Simulation summary

We ran r2SCAN on a substrate-free layer, 0.46 nm thick, parallel to the (0001) plane of Ti (P6$_{3}$/mmc, hexagonal) (number of atomic layers N = 2) (remark: magnetic here, unlike the bulk, perhaps spuriously) and found that its relaxed interlayer spacing d_1,2 (layers numbered from the top) is 2.141 angstrom.
When interstitial hydrogen in zinc blende BAs (charge 0, C3v symmetry, local vibrational mode: the 3rd highest of 4, mostly of atoms other than the defect's H, in a phonon gap) is calculated with r2SCAN (remark: its lab check passed, but had no case like this; less sure, as it changed much with one k-point), the H→D isotope shift of the defect's harmonic vibrational frequency is -8.7 cm^-1 and the H/D wavenumber ratio in the harmonic approximation on deuteration of the defect is 1.015.
When the aqueous cleavage of the Si-H bond of Si(OH)$_{3}$-H by HF$_{2}$⁻ with NH$_{4}$⁺ (reactants plus 3 explicit H2O, preformed etchant complex conc. 1 M, associative mechanism) is calculated with PBE0-D3(BJ)/SMD//B3LYP-D4 (remark: this method missed its lab check), the complexation free energy at 25 °C (reactant complex minus separated reactants) is 2.1 kJ/mol, the relative Gibbs energy of TS1 (Si-F formation, 25 °C, separated reactants taken as zero) is 53.0 kJ/mol, the ΔG$_{IM}$ relative to the sum of the isolated reactants (adduct intermediate, T = 25 °C) is 27.7 kJ/mol, the G$_{rel}$ of the second TS (Si–H bond rupture with H transfer, 25 °C, zero at the isolated reactants) is 56.7 kJ/mol and the G$_{rel}$ of the product complex (25 °C, reference: infinitely separated reactants) is -76.7 kJ/mol.
We ran G0W0@ωB97X-D3(BJ)//ωB97X-D3(BJ) on gaseous Mo(cod)(CO)4 (name: tetracarbonyl(1,5-cyclooctadiene)molybdenum) (remark: not checked against measurements) and found that its ionisation energy of occupied level 7, counted from the highest, degenerate levels grouped is 13.2 eV, its ionisation energy of occupied level 8, counted from the highest, degenerate levels grouped is 13.3 eV, its ionisation energy of occupied level 9, counted from the highest, degenerate levels grouped is 13.9 eV, its ionisation energy of occupied level 10, counted from the highest, degenerate levels grouped is 14.5 eV, its ionisation energy of occupied level 11, counted from the highest, degenerate levels grouped is 14.7 eV and its ionisation energy of occupied level 12, counted from the highest, degenerate levels grouped is 14.8 eV.
We ran r2SCAN on HSE06 geometries on C on O's site next to interstitial Cu in monoclinic HfO2 (P21/c) (charge 0, spin 1/2, on the O site with 4 Hf at a mean 2.20 Å, about C1 symmetry, nucleus: Hf with 6 O at 2.04 to 2.31 Å and 1 C at 2.21 Å, 2.21 Å from the atom with the most spin) and found that its spin density integrated over the atom's Voronoi cell is 0.007 electrons.
When cyclo[CH$_{2}$CH$_{2}$CH$_{2}$CHCH]* → cyclo[CH$_{2}$CH$_{2}$CHCHCH]* + H* on the Si/Ti-terminated C54-TiSi$_{2}$(131) surface (axes a < b < c) is calculated with rev-vdW-DF2 (remark: not checked against measurements), the surface reaction energy ΔE, each adsorbate in its own cell is 0.27 eV.
When the gas-phase insertion reaction of SiF$_{2}$ with SnCl$_{2}$ giving Sn(SiClF$_{2}$)Cl is calculated with r2SCAN-D4//ωB97X-D3(BJ), the ΔH$_{rxn}$ at 298 K is -109.4 kJ/mol.
We ran HSE06 on the lithium–fluorine complex ($\mathrm{Li_{Zn}}$–$\mathrm{F_{i}}$) in InGaZnO$_{4}$ (P2/m, monoclinic) (ordered-cation model, N↑ − N↓ equivalent to 4 μB at q = +2 and 3 μB at q = +1) (remark: the same atoms are lower as another defect) and found that its mass-weighted lattice relaxation ΔQ between the +2 and +1 charge states is 3.09 amu^½ Å and its maximum displacement of any atom between the q = +2 and q = +1 geometries is 0.18 angstrom.
When an O atom (bonded to 1 Ga and 2 Zn; 1.66 Å from the defect) at interstitial H (charge +1; as a hydroxyl; nearest metals Ga at 2.4 Å, Zn at 2.5 Å, Ga at 2.5 Å, Ga at 2.6 Å and Zn at 3.3 Å) in gallium zinc oxide (amorphous, 2 Ga per 1 Zn) is calculated with LAK on r2SCAN geometries (remark: such values missed their lab check; a learned potential made the glass; the sign means little, as η is near 1), the ¹⁷O quadrupole coupling constant (C_Q) is -3.46 MHz.
When the NH$_{2}$ adlayer on the Al-terminated NiAl(100) surface (cell cross-section 1.0 nm^2) is calculated with optB88-vdW//rev-vdW-DF2 (remark: not checked against measurements; the surface itself rearranges; at best metastable in rev-vdW-DF2), the adsorbate formation energy averaged over the layer, 13.1 nm⁻², with chemical potentials set by NH$_{3}$(g) and H$_{2}$(g) is -0.97 eV.
When the band of the symmetric C-H stretch of CH3 bonded to Al (5 modes per cell) at the reacting site after the step O-SiMe3* + Al2Me6 → O-Al2Me5* + SiMe4 (earlier: SiMe3(NMe2) binds at O-H and loses NMe2 as HNMe2) on hydroxylated α-Al$_{2}$O$_{3}$(0001) with a bridging OH density of 15.3 nm⁻² (supercell cross-section 1.4 nm²) is calculated with r2SCAN+rVV10 (remark: such values missed their lab check in r2SCAN+rVV10; the product may have lower forms), the lowest harmonic frequency in the band is 2958 cm^-1, the ω$_{harm}$ (highest mode of the band) is 2992 cm^-1, the harmonic IR band position for out-of-plane polarization is 2981 cm^-1 and the IR frequency in the harmonic approximation, with the E-field along the surface is 2968 cm^-1.
We ran RPBE//r2SCAN+rVV10 on the etch step *Ru + *Br → RuBr(g) (the Ru is an adatom, and takes Br from the terrace) on Ru(10$\bar{1}$0) with 1.1×10¹⁴ Br/cm² on its terrace (0.92 nm^2 surface supercell) (remark: not checked against measurements; another form of the site takes a further ligand with no barrier; its electronic state is in doubt; r2SCAN+rVV10's magnetism here may be an artefact) and found that its activation energy barrier is 0.38 eV and its reverse barrier from the adsorbed products is 0.41 eV.
When the ligand transfer F* + SiI(CH3)3 → I* + SiF(CH3)3, which hands I to the added Al atom (originally bonded to 5 F) on α-AlF3(01-12) with one added AlF3 unit (1.92 nm² cell) is calculated with HSE06-D3(BJ)//r2SCAN+rVV10 (remark: r2SCAN+rVV10 missed its lab check on barriers; a higher saddle may lie on the way; a lower path may exist; the barrier may be largely the molecule's release from another site; the product has a lower form), the overall energy barrier, desorption included (largest energy rise from any state to any later state) is 1.86 eV.
When the reaction O-H* + MgCp2 → O-Mg(C5H5)* + CpH (first ligand exchange) on hydroxylated wz-ZnO ((10$\bar{1}$0)) with surface densities of 3.0 terminal OH, 3.0 bridging OH and 3.0 H$_{2}$O per nm² (periodic surface cell, 1.34 nm²) is calculated with transition-state theory on rev-vdW-DF2//r2SCAN+rVV10 (remark: r2SCAN+rVV10 missed its lab check on barriers; a higher saddle may lie on the way; other bonds change too), the log10 of the rate constant in s⁻¹ from the adsorbed state at 100 °C is 9.0, the log10 of the rate constant in s⁻¹ from the adsorbed state at 200 °C is 9.8, the log10 of the rate constant in s⁻¹ from the adsorbed state at 300 °C is 10.4 and the log10 of the rate constant in s⁻¹ from the adsorbed state at 400 °C is 10.8.
We ran G0W0@ωB97X-D3(BJ)//ωB97X-D3(BJ) on gaseous Ga(CF3)2 (name: bis(trifluoromethyl)gallium) (remark: not checked against measurements) and found that its ionisation energy of occupied level 13, counted from the highest, degenerate levels grouped is 23.3 eV, its ionisation energy of occupied level 14, counted from the highest, degenerate levels grouped is 27.9 eV, its ionisation energy of occupied level 15, counted from the highest, degenerate levels grouped is 38.0 eV and its ionisation energy of occupied level 16, counted from the highest, degenerate levels grouped is 40.5 eV.
When a single Sb adatom on bare Ti-terminated TiN(111) is calculated with transition-state theory on RPBE with rev-vdW-DF2's prefactor (remark: the same calculation in r2SCAN+rVV10 missed its lab check on barriers; the program warned about an electronic state; the slab's magnetism may be an artefact; only a scale, as the barrier is under 3 kT), the single-path hopping rate in the most favorable direction at 100 °C is 6.9e+10 s⁻¹, the single-path hopping rate in the most favorable direction at 250 °C is 1.6e+11 s⁻¹ and the single-path hopping rate in the most favorable direction at 400 °C is 2.5e+11 s⁻¹.
When (001) cleavage with Al replacing Si atoms at the fracture plane in MoSi$_{2}$ (I4/mmm, tetragonal) (C11b-type structure, Al coverage 2.44 nm⁻² (1 per 4 in-plane primitive cells), neutral supercell, cut across a 1.33 Å interplanar gap, both faces Si-terminated) is calculated with r2SCAN+rVV10 on r2SCAN geometries (remark: not checked against measurements), the W$_{sep}$(with Al) − W$_{sep}$(pure) per Al atom for rigid cleavage is -0.13 eV, the ideal cleavage strength (rigid separation, estimated at the opening where the r2SCAN stress peaks) is 34.7 GPa and the relative change in peak traction compared with the pure crystal, estimated at the r2SCAN peak opening is -4.5 %.
When a short-circuited capacitor of tetragonal P4mm PbTiO$_{3}$ (001) between a SrO-terminated SrRuO$_{3}$(001) bottom electrode and a Pd(001) top electrode (17-cation-plane film with TiO$_{2}$ terminations, cubic-perovskite SrRuO$_{3}$ and fcc Pd matched to the film in-plane lattice, sharp interfaces, single domain, P pointing toward the bottom interface) is calculated with LDA on r2SCAN+rVV10 geometries (remark: not checked against measurements; carriers spilled into the film in r2SCAN+rVV10, so barriers and fields reflect a pinned band edge, not the interface), the out-of-plane internal field E$_{int}$ in the film (positive if parallel to the polarization) is -3.3 MV/cm.
We ran rev-vdW-DF2 on (CH₃)₂NNH₂ adsorbed on (110)-oriented molybdenum after prior adsorption of 2.3 C₅H₅ groups per nm² (1.75 nm² cell) (remark: this method missed its lab check on clean surfaces; the clean surface's cell may differ in width) and found that its adsorption energy difference from the bare surface (positive if weaker) is 0.67 eV.
We ran HSE06-D3(BJ)//r2SCAN+rVV10 on the reaction O-H* + Co(acac)2 → O-Co(acac)* + Hacac (first ligand exchange) on alpha-cristobalite SiO$_{2}$ (101) surface, single silanol coverage 4.9 /nm² (periodic surface cell, 1.63 nm²) (remark: not checked against measurements) and found that its desorption energy of the gas-phase product is 1.10 eV.
We ran ωB97M-V//r2SCAN+rVV10 on the reaction Zr(C2H5)3* + F* → Zr vacancy + ZrF(C2H5)3(g) at a top Zr atom (originally bonded to 6 F; already out on the surface, 6.4 Å from its lattice site) on fluorinated monoclinic ZrO2(-111), with 18.0 F per nm² (in a rebuilt form of the surface, 1.33 nm² cell) (remark: not checked against measurements; the last uptake includes an O atom's return to its site; the surface has many rebuilt forms, and lower ones may exist; the surface is metastable, as it has a lower form) and found that its desorption energy of the volatile etch product is 2.62 eV.
We ran rev-vdW-DF2 on the reaction MoOCl4* + SiI3* → MoOCl3* + SiClI3* on Si-terminated Mo5Si3(110) (remark: this method missed its lab check; a much lower path may exist; the path's real top is probably higher; only an estimate, as no saddle converged) and found that its activation energy E$_{a}$ (reference: reactants adsorbed separately) is 2.79 eV.
When iridium substituting for phosphorus in MoP (P$\bar{6}$m2, hexagonal) (element-rich limits at μ$_{i}$ = μ$_{i}$(pure element) or where a vacancy formation energy reaches zero, other compounds neglected) is calculated with PBEsol on r2SCAN geometries (remark: not checked against measurements), the heat of solution of bulk iridium at the Mo-rich limit is 2.64 eV and the heat of solution of bulk iridium at the P-rich limit is 4.16 eV.
We ran HSE06 ΔSCF on r2SCAN+rVV10 geometries on a surface Si atom (bonded to 3 N, and to N of the adsorbate; 0.2 Å above the adsorbate-free surface's top heavy atom) beside intact adsorbed aniline on beta-Si$_{3}$N$_{4}$ (10$\bar{1}$0) (clean surface) (surface coverage 0.76 nm⁻²) (remark: its lab check passed, but had no case like this; at best metastable, as a reacted form is lower; a bond of the surface opens) and found that its binding energy E$_{b}$ of the silicon 2p3/2 level with respect to the vacuum level of the surface without adsorbates (calibrated to one measured line) is 108.38 eV and its Si 2p3/2 core-level shift with respect to the substrate line is 0.95 eV.
When the 17 O atoms (those within 4 Å of the defect) at an O vacancy with one H 3.7 Å away (charge -1; as H on metal; the missing O was bonded to 1 In, 1 Ga and 2 Zn; the metals nearest to the vacant site are Zn at 1.6 Å, In at 2.0 Å, In at 2.2 Å, Zn at 2.3 Å and Ga at 3.0 Å) in amorphous In-Ga-Zn-O (In:Ga:Zn = 4:2:3) is calculated with r2SCAN (remark: not checked against measurements; a learned potential made the glass; it may ionize in a larger cell; metals trap two of the electrons, and in HSE06 such forms are almost never as stable as charge +1; without the cell's charged background, about 0.2 eV higher per unit of positive charge), the site-averaged initial-state O 1s CLBE shift relative to the same sites without the defect is -0.11 eV.
We ran r2SCAN+rVV10 on one Ta atom on free-standing pristine monolayer h-BN, at 2% biaxial tension (remark: this method missed its lab check) and found that its binding strength at the deepest site, measured from the isolated atom (positive if bound) is 0.91 eV, its E$_{TS}$ (through-sheet penetration, free atom = 0) is 2.75 eV, its energy at the most stable site relative to bulk Ta is 7.39 eV and its transition-state energy for passing through the sheet, relative to bulk Ta is 11.05 eV.
When a free-standing 0.69 nm thick (111) film of AuAl2 (Fm-3m) (6 atomic layers, both faces Al-terminated and cut 0.87 Å above the next Au layer, 300 K, current along [10-1]) is calculated with RPBE on rescaled r2SCAN geometries (remark: not checked against measurements), the width-normalised Sharvin conductance G$_{Sh}$/W is 7.04 G₀/nm, the G$_{ballistic}$/A is 0.775 ×10¹⁵ S/m², the bulk-normalized ballistic conductance per area is 1.11 and the σ/σ$_{bulk}$ (same constant τ) is 0.725.
When a regular C-C bond with added H and OH near the interface of SiO2 on the polar faces of 4H-SiC (model 4) (distance from interface 1 1.1 Å, within 4H-SiC, (0001) Si-face in contact with SiO$_{2}$) is calculated with r2SCAN (remark: one site in one model; this method missed its lab check), the oxygen-hydrogen bond length, charge state 0 is 0.961 angstrom, the harmonic O-H stretch wavenumber, charge state 0 is 3788 cm^-1, the anharmonic O-H stretch wavenumber, charge state 0 is 3599 cm^-1, the harmonic ν(O-D) at q = 0 is 2758 cm^-1 and the anharmonic fundamental O–²H stretch wavenumber, charge state 0 is 2657 cm^-1.
When isolated Ni_ad on Au(111) (biaxial tension, ε = 3%) is calculated with RPBE (remark: not checked against measurements; functionals disagree on its spin), the hopping diffusion barrier E$_{hop}$ along the lowest-barrier direction is 0.110 eV and the surface exchange barrier is 0.097 eV.
We ran HSE06 on Nb7B4C4 (Immm) (r2SCAN structure, axes a < b < c) and found that its product of bulk resistivity and electron mean free path for current along a, with constant mean free path is 13.8 ×10⁻¹⁶ Ω m², its product of bulk resistivity and electron mean free path for current along b, with constant mean free path is 16.6 ×10⁻¹⁶ Ω m², its (ρ₀λ)_c, constant mean free path is 60.1 ×10⁻¹⁶ Ω m² and its ρ$_{0λ}$ from the directionally averaged conductivity in the constant-mean-free-path approximation is 20.1 ×10⁻¹⁶ Ω m².
When one He atom in glassy GeSe (at the migration bottleneck of one glass model, centred 2.5 Å from the nearest atom before gas insertion, tightest contact 2.78 Å from guest He to host Se) is calculated with r2SCAN+rVV10 (remark: a learned potential made the glass), the hop length d over the migration barrier is 9.6 angstrom, the max. net displacement of a matrix atom in the diffusion jump is 0.2 angstrom, the diffusion barrier of that individual hop from its less stable site, with coarser settings is 0.23 eV and the migration energy E$_{m}$ for that individual jump from its deeper side, computed with coarser settings is 0.33 eV.
We ran LAK on r2SCAN geometries on an In atom (bonded to 6 O; 3.44 Å from the defect) at an O vacancy holding one H (charge +1; as H on metal; the missing O was bonded to 1 In and 2 Ga; nearest metals Ga at 1.9 Å, Ga at 2.2 Å, In at 2.8 Å, In at 3.4 Å and In at 3.5 Å) in amorphous In-Ga-Zn-O (In:Ga:Zn = 3:1:1) (remark: such values missed their lab check, which had only other elements; a learned potential made the glass) and found that its ¹¹⁵In C_Q is -294 MHz.